adlayer of chd on Ru/Si-terminated CsCl-type RuSi(110), 1.7 nm² cell, chd: 1,3-cyclohexadiene | optB88-vdW//rev-vdW-DF2 (remark: not checked against measurements) | adsorption energy per adsorbate averaged over the adlayer, 0.6 per square nanometre, negative if bound: -1.41 eV | adsorption energy per adsorbate averaged over the adlayer, 1.2 per square nanometre, negative if bound: -1.36 eV | adsorption energy per adsorbate averaged over the adlayer, 1.8 per square nanometre, negative if bound: -1.22 eV | adsorption energy per adsorbate averaged over the adlayer, 2.4 per square nanometre, negative if bound: -1.12 eV
an adlayer of chd on Ru(10-15), 1.35 nm² cell, chd: 1,3-cyclohexadiene | r2SCAN+rVV10//rev-vdW-DF2 (remark: not checked against measurements; a forced packing, past saturation) | adsorption energy per adsorbate averaged over the adlayer, 3.7 per square nanometre, negative if bound: -2.09 eV
adlayer of iPr-dad on Ni(111), 1.32 nm² cell, iPr-dad: 1,4-diisopropyl-1,4-diazabutadiene | RPBE//rev-vdW-DF2 (remark: not checked against measurements; a forced packing, past saturation) | adsorption energy per adsorbate averaged over the adlayer, 3.0 per square nanometre, negative if bound: 2.14 eV
an adlayer of PF3 on Ir(111), 1.03 nm² cell | optB88-vdW//rev-vdW-DF2 (remark: at best metastable in rev-vdW-DF2; a forced packing, past saturation) | adsorption energy per adsorbate averaged over the adlayer, 7.8 per square nanometre, negative if bound: -0.24 eV
an adlayer of CH3 on Al-terminated RuAl(100), 1.07 nm² cell | optB88-vdW//rev-vdW-DF2 (remark: not checked against measurements; at best metastable in rev-vdW-DF2; a forced packing, past saturation) | adsorption energy per adsorbate averaged over the adlayer, 13.0 per square nanometre, negative if bound: -1.08 eV
atomic zinc adsorbed as a layer on Cu(111), supercell area of 0.9 nm² | RPBE//rev-vdW-DF2 (remark: not checked against measurements) | adsorption energy per adsorbate averaged over the adlayer, 1.1 per square nanometre, negative if bound: -0.69 eV | adsorption energy per adsorbate averaged over the adlayer, 17.7 per square nanometre, negative if bound: -0.99 eV
an adlayer of NO on Si-terminated hexagonal MoSi2(10-11), 1.07 nm² cell | optB88-vdW//rev-vdW-DF2 (remark: not checked against measurements; at best metastable in rev-vdW-DF2) | adsorption energy per adsorbate averaged over the adlayer, 0.9 per square nanometre, negative if bound: -2.54 eV
CH2CHCHCH2 overlayer on Rh(111), supercell area of 1.01 nm² | rev-vdW-DF2 (remark: at best metastable in rev-vdW-DF2; a forced packing, past saturation) | adsorption energy per adsorbate averaged over the adlayer, 5.0 per square nanometre, negative if bound: -0.82 eV
CH3 overlayer on W(110), supercell area of 1.14 nm² | rev-vdW-DF2 | adsorption energy per adsorbate averaged over the adlayer, 0.9 per square nanometre, negative if bound: -2.71 eV | adsorption energy per adsorbate averaged over the adlayer, 3.5 per square nanometre, negative if bound: -2.73 eV | adsorption energy per adsorbate averaged over the adlayer, 5.3 per square nanometre, negative if bound: -2.63 eV | adsorption energy per adsorbate averaged over the adlayer, 7.0 per square nanometre, negative if bound: -2.44 eV | adsorption energy per adsorbate averaged over the adlayer, 8.8 per square nanometre, negative if bound: -2.29 eV | adsorption energy per adsorbate averaged over the adlayer, 10.5 per square nanometre, negative if bound: -2.06 eV
NH3 adsorbed on Co/Si-terminated CoSi2(110), supercell area of 1.21 nm² | optB88-vdW//rev-vdW-DF2 (remark: not checked against measurements; at best metastable in rev-vdW-DF2; a forced packing, past saturation; the program warned about an electronic state) | adsorption energy per adsorbate averaged over the adlayer, 7.4 per square nanometre, negative if bound: -0.19 eV
adsorption layer of NH3 on the molybdenum/nitrogen-terminated (001) facet of beta-phase Mo2N, supercell area of 1.08 nm² | r2SCAN+rVV10//rev-vdW-DF2 (remark: not checked against measurements; at best metastable in rev-vdW-DF2) | adsorption energy per adsorbate averaged over the adlayer, 9.3 per square nanometre, negative if bound: -0.85 eV
layer of surface-bound C6H6 on (131)-oriented C54-TiSi2 with silicon–titanium termination (unit cell with a < b < c), supercell area of 1.84 nm² | RPBE//rev-vdW-DF2 (remark: not checked against measurements; at best metastable in rev-vdW-DF2; a forced packing, past saturation) | adsorption energy per adsorbate averaged over the adlayer, 3.3 per square nanometre, negative if bound: 0.69 eV
adlayer of AlF on the Al-terminated (110) surface of Al3Ti, supercell area of 1.4 nm² | RPBE//rev-vdW-DF2 (remark: not checked against measurements; at best metastable in rev-vdW-DF2) | adsorption energy per adsorbate averaged over the adlayer, 10.7 per square nanometre, negative if bound: -1.49 eV | adsorption energy per adsorbate averaged over the adlayer, 12.9 per square nanometre, negative if bound: -1.35 eV
NO adsorbed on Hf/N-terminated HfN(100), supercell area of 1.03 nm² | rev-vdW-DF2 (remark: not checked against measurements; the surface itself rearranges) | adsorption energy per adsorbate averaged over the adlayer, 5.8 per square nanometre, negative if bound: -2.66 eV | adsorption energy per adsorbate averaged over the adlayer, 6.8 per square nanometre, negative if bound: -2.52 eV
N(CH3)3/γ-TiAl(110) (Al-terminated), supercell area of 1.37 nm² | rev-vdW-DF2 (remark: not checked against measurements) | adsorption energy per adsorbate averaged over the adlayer, 0.7 per square nanometre, negative if bound: -1.06 eV | adsorption energy per adsorbate averaged over the adlayer, 1.5 per square nanometre, negative if bound: -1.01 eV | adsorption energy per adsorbate averaged over the adlayer, 2.2 per square nanometre, negative if bound: -0.91 eV | adsorption energy per adsorbate averaged over the adlayer, 2.9 per square nanometre, negative if bound: -0.79 eV
adlayer of iPr-dad on Si-terminated NiSi2(111), 1.54 nm² cell, iPr-dad: 1,4-diisopropyl-1,4-diazabutadiene | r2SCAN+rVV10//rev-vdW-DF2 (remark: not checked against measurements) | adsorption energy per adsorbate averaged over the adlayer, 0.7 per square nanometre, negative if bound: -2.99 eV | adsorption energy per adsorbate averaged over the adlayer, 1.3 per square nanometre, negative if bound: -3.07 eV | adsorption energy per adsorbate averaged over the adlayer, 2.0 per square nanometre, negative if bound: -2.30 eV